Simulation summary

Within LDA, SnVS4 in P2/c is found to have a D(E) averaged from about 0.4 eV below to about 0.4 eV above EF of 0.473 states/eV per atom, a spin polarization near the Fermi level of 40.88 % and a max. atomic spin moment ms of 0.875 μ_B.
Within HSE06, a Nb-for-Ta substitution (11-fold site) in Cu4Ta5Ge4 in P-1 (1 in 10) is found to have a D(E) averaged from about 0.4 eV below to about 0.4 eV above EF of 0.228 states/eV per atom.
Ti3NbN4 in Pm-3m was studied in AM05, where its D(E) averaged from about 0.4 eV below to about 0.4 eV above EF equals 0.440 states/eV per atom.
A Cd-for-In substitution (6-fold site) in InSe in Pmmn (1 in 12) was studied in LDA, where its D(E) averaged from about 0.4 eV below to about 0.4 eV above EF equals 0.152 states/eV per atom.
Within HSE06, Pt9RuMg2 in P4/mmm is found to have a D(E) averaged from about 0.4 eV below to about 0.4 eV above EF of 0.612 states/eV per atom.
Within r2SCAN+SOC, a neutral Ca interstitial in Ca2Pt4Zn3Ga in P-4m2 (30-atom cell) is found to have a D(E) averaged from about 0.4 eV below to about 0.4 eV above EF of 0.337 states/eV per atom.
A Ni-for-Zn substitution in ZnRuTi2 in P4/mmm (1 in 8) was studied in PBEsol, where its D(E) averaged from about 0.4 eV below to about 0.4 eV above EF equals 0.644 states/eV per atom.
Within HSE06, a neutral Sr vacancy in Ga5Zn3Sr2 in P-4m2 (30-atom cell) is found to have a D(E) averaged from about 0.4 eV below to about 0.4 eV above EF of 0.314 states/eV per atom.
Within rSCAN, IrSn2 in Fm-3m is found to have a D(E) averaged from about 0.4 eV below to about 0.4 eV above EF of 0.403 states/eV per atom.
Within r2SCAN, a neutral In vacancy (12-fold site) in In4Ca3Ge2 in P31m (27-atom cell) is found to have a D(E) averaged from about 0.4 eV below to about 0.4 eV above EF of 0.297 states/eV per atom.
Zr substituting for Y in Mg5La2Y in C2/m (1 in 4) was studied in SCAN+rVV10, where its D(E) averaged from about 0.4 eV below to about 0.4 eV above EF equals 0.773 states/eV per atom.
Within r2SCAN, an As-for-N substitution (site 5 of 7) in VTi7CN7 in R3m (4.76% As) is found to have a D(E) averaged from about 0.4 eV below to about 0.4 eV above EF of 0.443 states/eV per atom.
Within r2SCAN, a neutral Hg vacancy in LaPdHg in P31m (27-atom cell) is found to have a D(E) averaged from about 0.4 eV below to about 0.4 eV above EF of 0.683 states/eV per atom.
A neutral As vacancy (next to 4 Ga and 2 In) in Ga3In4As2Sb5 in P1 (28-atom cell) was studied in LDA, where its D(E) averaged from about 0.4 eV below to about 0.4 eV above EF equals 0.454 states/eV per atom.
Within PBEsol, Ta2Ti2C3 in P-1 is found to have a D(E) averaged from about 0.4 eV below to about 0.4 eV above EF of 0.339 states/eV per atom.
Within OFR2, In substituting for Ge in Sr2Ir2GaGe in P4mm (1 in 4) is found to have a D(E) averaged from about 0.4 eV below to about 0.4 eV above EF of 0.455 states/eV per atom.